DFT results

We ran MACE-MPA-0 (machine-learned potential) on TiIrGa (space group P6_3/mmc, no. 194) and found that its G_VRH is 40.24 GPa, its aggregate Young's modulus Y (VRH) is 111.4 GPa, its C11 is 266.1 GPa, its C12 is 171.8 GPa, its C13 is 92.21 GPa and its C33 is 228.5 GPa. When C34H24Se2 (space group C2/c, no. 15) is calculated with r²SCAN+D3(BJ), the G_VRH is 5.76 GPa, the aggregate Young's modulus Y (VRH) is 15.03 GPa and the VRH Poisson's ratio is 0.305. When PtCoAl (space group C2/m, no. 12) is calculated with r2SCAN (remark: doubtful), the G_VRH is 66.09 GPa, the aggregate Young's modulus Y (VRH) is 176.6 GPa, the VRH Poisson's ratio is 0.336, the longitudinal sound speed in the polycrystalline material is 4.775 km/s, the polycrystalline shear wave velocity is 2.374 km/s and the Debye characteristic temperature from elastic data is 335.1 K. When Hg8Ge (space group I4/mmm, no. 139) (at the lattice parameters of Au8Ge) is calculated with PET-MAD-S 1.6 (machine-learned potential), the G_VRH is 10.21 GPa, the aggregate Young's modulus Y (VRH) is 30.07 GPa, the C11 is 193.1 GPa, the C12 is 177.6 GPa, the C13 is 169.1 GPa and the C33 is 197.3 GPa. We ran SevenNet-0 (machine-learned potential) on CaOF (space group C2/m) and found that its G_VRH is 34.81 GPa, its aggregate Young's modulus Y (VRH) is 89.17 GPa, its VRH Poisson's ratio is 0.281, its longitudinal sound speed in the polycrystalline material is 6.077 km/s, its polycrystalline shear wave velocity is 3.356 km/s and its Debye characteristic temperature from elastic data is 468.2 K. We ran SevenNet-l3i5 (machine-learned potential) on Fe2Zn3Ge (space group P6_3/mmc, no. 194) and found that its G_VRH is 21.74 GPa, its aggregate Young's modulus Y (VRH) is 62.08 GPa, its C11 is 169.6 GPa, its C12 is 109.2 GPa, its C13 is 129.8 GPa and its C33 is 254.7 GPa. We ran PET-OMat-S (machine-learned potential) on InGa4As3Sb2 (space group R3m) and found that its G_VRH is 29.26 GPa, its aggregate Young's modulus Y (VRH) is 73.43 GPa, its C11 is 93.27 GPa, its C12 is 30.98 GPa, its C13 is 24.33 GPa and its C33 is 103.2 GPa. We ran GFN1-xTB (tight binding) on Ge3Sn8C (space group P3m1, no. 156) (remark: doubtful: it relaxed to a cell whose proportions differ from the given one's by over 8%) and found that its G_VRH is 11.89 GPa, its aggregate Young's modulus Y (VRH) is 33.79 GPa, its C11 is 89.71 GPa, its C12 is 63.94 GPa, its C13 is 58.66 GPa and its C33 is 96.62 GPa.